Simulation summary

Lu₅Rh₃ (P6₃/mcm, #193), neutral Lu vacancy (3-fold site), periodic cell with 32 atoms by r2SCAN+SOC → density of states within about 0.4 eV of the Fermi level 0.598 states/eV per atom
W2S3Se (P21/m), sheet, 2 layers by rev-vdW-DF2 → ionization energy 5.13 eV